crystal  space group  system  method  remark  result
Rh3GeBi2  No. 8  cadmium substitutional on bismuth, on 1 of 12 sublattice sites  HSE06 hybrid DFT  -  mean density of states in a window of roughly ±0.4 eV centred on EF 0.392 states/eV per atom
Pd2Au2AgCu2(001) slab  No. 12  17.7 Å thick film  optB88-vdW  -  mean density of states in a window of roughly ±0.2 eV centred on EF 0.310 states/eV per atom
FePt3Ni12  No. 69  cobalt substitutional on nickel (next to 8 Ni and 4 Pt), on 1 of 24 sublattice sites  DFT (PBEsol)  -  mean density of states in a window of roughly ±0.4 eV centred on EF 1.316 states/eV per atom; spin polarisation near the Fermi level -51.03 %; net spin magnetization integrated over the cell 24.54 Bohr magnetons; maximum local spin moment 2.945 Bohr magnetons
Ag2BiO3  Pc  -  r2SCAN meta-GGA  -  incompressibility 109 GPa
NiCu(001) slab  No. 12  15.4 Å thick film  r2SCAN meta-GGA  -  net magnetization 0.22 μB per atom
Hf5ZrC3N3  P3m1  Mo substituting for Hf (site 3 of 5), 1 in 15  r2SCAN meta-GGA  -  ΔE_sub 2.28 eV
CuPt-ordered GaP0.5As0.5  No. 160  neutral lithium interstitial, 28 atoms per supercell  r2SCAN meta-GGA  -  largest displacement magnitude among host-lattice atoms 0.064 angstrom
Ca5Zn4Ga  No. 123  -  SG4  -  computed E_gap 0.00 eV
Al2S2Se  No. 109  -  r2SCAN meta-GGA  -  lattice constant a 6.855 angstrom; cell length c 10.41 angstrom; density 2.675 g/cm3; mean NN distance 2.285 angstrom; average bond length from S to its 3 closest atoms 2.295 angstrom
Ru2Al3(110) slab  No. 139  6.5 Å thick film  r2SCAN meta-GGA  -  surface energy 2.21 J/m²
Ti6Pb2O  P-3m1  (10-10) surface, 5.1 Å film  vdW-DF2  doubtful: it includes the strain energy of another functional's geometry  surface energy 0.91 J/m²
Sr2Rh(111) slab  No. 225  8.3 Å thick film  optB88-vdW  -  mean density of states in a window of roughly ±0.2 eV centred on EF 0.967 states/eV per atom
HgPb2Br4  No. 12  -  DFT (PBEsol)  -  formation energy from the elements -0.83 eV per atom
ScInZnSe3(110) slab  No. 63  11.2 Å thick film  HSE06 hybrid DFT  -  mean NN distance 2.572 angstrom; distance between the top and bottom atomic planes of the slab 10.53 angstrom; closest atom–atom distance 2.325 angstrom
Fe6AlSi  No. 123  gallium substitutional on silicon, on 1 of 4 sublattice sites  DFT (PBEsol)  -  ΔE_sub 0.68 eV
CuAl5  No. 123  silicon substitutional on aluminum (site 1 of 3), on 1 of 20 sublattice sites  DFT-LDA  doubtful: it includes the strain energy of another functional's geometry  ΔE_sub 0.38 eV
La2Ni3Si2  -  (001) slab, thickness ≈ 12 Å, indices referred to the ordered cell, Pt substituted for the outermost Ni  HSE06 hybrid DFT  -  mean density of states in a window of roughly ±0.2 eV centred on EF 0.432 states/eV per atom
pyrite-type SiN2(001) slab  -  4.4 Å thick film  DFT (PBEsol)  -  E_vac − E_CBM 2.83 eV
CoNi2Cu2  No. 5  -  PET-OMat-S (machine-learned potential)  -  atomic volume 11.1 Å³ per atom
Ti3Cu2Al4(001) slab  No. 12  13.5 Å thick film  HSE06 hybrid DFT  doubtful: it includes the strain energy of another functional's geometry  surface energy 1.78 J/m²
GaAl3AsSb3  No. 156  neutral antimony vacancy (site 3 of 3), 32 atoms per supercell  HSE06 hybrid DFT  -  computed electronic gap between occupied and empty levels 0.000 eV; net spin magnetization integrated over the cell 1 Bohr magnetons; maximum local spin moment 0.059 Bohr magnetons
half-Heusler TiPtGe  F-43m  -  HISS  -  vL (polycrystal) 5.313 km s⁻¹; transverse wave speed cT in a polycrystalline solid 2.756 km s⁻¹; Debye characteristic temperature from elastic data 355.9 K
FeCo7Ni2  No. 156  -  MACE-MPA-0 (machine-learned potential)  -  C44 63.59 GPa; Voigt-Reuss-Hill Poisson ratio ν_VRH 0.314
BaB2GeO6  R-3  Al substituting for Ge, 1 in 7  r2SCAN meta-GGA  -  lattice constant a 4.876 angstrom; cell length c 17.05 angstrom; average of the 6 shortest interatomic distances from the doping site 1.889 angstrom; ΔV/V (per-atom volumes) -0.269 %